amorphous form of InGaZnO4, O vacancy (charge +1; the missing O was bonded to 2 In and 2 Zn; nearest metals In at 2.1 Å, Zn at 2.4 Å, In at 2.4 Å, Zn at 2.8 Å and Zn at 3.8 Å)
functional: r2SCAN
remark: not checked against measurements; a learned potential made the glass; it may ionize in a larger cell; this form is never the stable one in HSE06
standard deviation of the full EPR spectrum due to In, Ga and H hyperfine splittings: 436.7 mT
standard deviation σ of the entire In, Ga and H hyperfine pattern in ESR after removing the nucleus with the largest contribution: 62.5 mT
unpaired-spin participation ratio relative to the cell size (about 170 atoms): 0.066

aqueous cleavage of the Si-N bond of SiH2(NH2)-NHSiH3 (a cluster model of hydrogen-rich nitride or polysilazane) by F⁻, microsolvated by 3 extra waters, 1 mol/L etchant, associative route
functional: ωB97M-V/SMD//B3LYP-D4
remark: this method missed its lab check; the change with temperature is unreliable; ωB97M-V's Si-N barriers are far below those from measured etch rates
Δ‡G at 80 °C (greatest increase from the reactants or any preceding local minimum): 80.4 kJ/mol
log10 k (Eyring, per bond, k in s⁻¹, 80 °C, 1 M etchant): 1.0

Cl substituting for Sc at the Σ3 (112)[1-10] symmetric tilt grain boundary in L1_2 Al3Sc, solute coverage of one atom per 1.64 nm²
functional: RPBE
remark: not checked against measurements
energy change on moving the solute from a substitutional site in bulk Al3Sc to the most stable segregation site: -1.53 eV

ordered Hf0.5Zr0.5O2 [Pc, monoclinic], C-vacancy pair (C_O–V_O), polar orthorhombic phase, Hf and Zr in alternate (001) planes, charge +1, spin 1/2, on the O site with 2 Hf and 2 Zr at a mean 2.19 Å and the O site with 2 Hf and 2 Zr at a mean 2.19 Å, about C1 symmetry, nucleus: Hf with 5 O at 2.04 to 2.20 Å and 1 C at 2.19 Å, 2.19 Å from the atom with the most spin
functional: DD-PBE0 on HSE06 geometries
remark: this charge is never the stable one
Voronoi atomic spin population ρ: 0.007 electrons

α-cristobalite SiO2(101) with 4.9 single silanols per nm², reaction O-AlMe2* + N2H4 → O-AlMe(NHNH2)* + CH4 (co-reactant's ligand exchange; following O-H* + AlMe3 → O-AlMe2* + CH4; the grafted Al is bonded to one O and one OH of the surface), 1.63 nm² cell
functional: transition-state theory on ωB97M-V//r2SCAN+rVV10
remark: r2SCAN+rVV10 missed its lab check on barriers
log10[k(100 °C)/s⁻¹], starting from the adsorbed state: -1.0
log10[k(200 °C)/s⁻¹], starting from the adsorbed state: 1.7
log10[k(300 °C)/s⁻¹], starting from the adsorbed state: 3.5
log10[k(400 °C)/s⁻¹], starting from the adsorbed state: 4.7

hydroxylated monoclinic ZrO2(-111), with 4.5 bridging OH per nm², bis(ethylcyclopentadienyl)ruthenium adsorbed on a full inhibitor layer of trimethoxy(propyl)silane (bound by Si(nPr)(OMe)3 + H* → SiC5H13O2* + CH4O; 2.3 per nm²), less one molecule per cell,, 1.33 nm² cell
functional: HSE06-D3(BJ)//r2SCAN+rVV10
remark: not checked against measurements
E_ads of the molecule (negative = bound): -1.37 eV

gaseous Rh(MeCp)(C2H4), name: (ethylene)(methylcyclopentadienyl)rhodium
functional: PBE0-D3(BJ)//ωB97X-D3(BJ)
triplet energy relative to the singlet (without ZPE): 0.36 eV

gaseous AsF2, name: arsenic difluoride
functional: ωB97M-V//ωB97X-D3(BJ)
energy of the relaxed cation relative to the cation at the neutral geometry: -0.18 eV
anion relaxation energy (E_relaxed − E_neutral geometry): -0.20 eV

bare Mo(110), reaction Ru(EtCp)(NC4H4) → Ru(EtCp)* + NC4H4* (Ru(EtCp)(NC4H4) = (ethylcyclopentadienyl)(pyrrolyl)ruthenium), 1.12 nm² cell
functional: r2SCAN+rVV10
remark: this method missed its lab check on barriers; a higher saddle may lie on the way; the adsorbed molecule has a nearly broken bond
energy barrier with respect to the adsorbed state: 0.22 eV

polar orthorhombic (Pca21) ZrO2 with Gd on 6.25% of the cation sites and compensating vacancies on 1.56% of the O sites, one Zr30Gd2O63 quasi-random supercell as a single-domain (001) film, equibiaxial strain of +3%, Voigt axes set with 1 on the long axis and 3 on the polarization vector counted from the fluorite structure
functional: LDA
remark: not checked against measurements
effective thin-film piezoelectric coefficient d33,f (substrate-clamped, along the surface normal): -7.02 pm/V

HfBeSi [P63/mmc, hexagonal], geometry optimized at the r²SCAN level
functional: LAK
ballistic conductance per unit area across the (0001) plane: 0.181 ×10¹⁵ S/m²
ballistic conductance per unit area across the (10-10) plane: 0.178 ×10¹⁵ S/m²
ballistic conductance per unit area across the (11-20) plane: 0.176 ×10¹⁵ S/m²
ballistic conductance per unit area across the (10-11) plane: 0.180 ×10¹⁵ S/m²

amorphous Si3N4 with 4.3 NH2 and 4.3 NH per nm², reaction N-H* + Ru(dmpd)2 → N-Ru(dmpd)* + Hdmpd (Ru(dmpd)2 = bis(2,4-dimethylpentadienyl)ruthenium) at a full inhibitor layer of acetic acid (bound by AcOH + NH2* → C2H3O2* + NH3; 4.3 per nm²), 1.16 nm² cell
functional: optB88-vdW//r2SCAN+rVV10
remark: not checked against measurements; its edge-sharing tetrahedra may be unusually reactive; one patch of a glass that a learned potential made; the slab has a lower form
reaction energy between isolated reactants and isolated products: 1.39 eV